The (001) face of ruthenium zinc arsenide (Ru2ZnAs2) (space group P-4c2, no. 116) was studied in r2SCAN meta-GGA, where its surface energy γ equals 1.19 J/m^2.

Within r2SCAN meta-GGA, intermetallic MnCd2 (space group Immm, no. 71) is found to have a V/N of 19.2 Å3/atom.

Within r2SCAN+rVV10, sodium cadmium aluminum telluride (NaCd2AlTe4) (space group Pmn21, no. 31) is found to have a bulk modulus K of 35 GPa.

Within r2SCAN+U, manganese palladium oxide (MnPdO4) (space group P2/c, no. 13) is found to have a theoretical lowest direct bandgap of 0.57 eV.

LaSiSb (space group Cmcm, no. 63) was studied in r2SCAN meta-GGA, where its theoretical bandgap energy equals 0.00 eV.

Within r2SCAN+rVV10, titanium niobium tin telluride (Ti2Nb4SnTe) (space group Pmmm, no. 47) (remark: the magnetic order is undecided) is found to have a highest magnetic moment on any atom of 0.36 μB, a saturation magnetization of 0.00 T, a magnitude of the spin polarisation of the Fermi-level density of states of 0.00 % and a ferromagnetic stabilization energy relative to the lowest competing magnetic order of -3 meV per magnetic atom.

tantalum tungsten carbide (TaWC2) (space group P4/mmm, no. 123) was studied in G₀W₀@r2SCAN, where its τe at 2 eV (G₀W₀) equals 6.1 fs, its λ_IMFP of electrons at an energy of 2 eV (G0W0) equals 3.2 nm, its λ_IMFP of electrons at an energy of 5 eV (G0W0) equals 2.2 nm, its G0W0 hole lifetime at 2 eV equals 8.4 fs and its inelastic scattering length of holes at 2 eV in the G0W0 approximation equals 6.2 nm.

Ta9As (space group P4/nmm) was studied in r2SCAN+rVV10, where its ΔEf equals -0.12 eV per atom.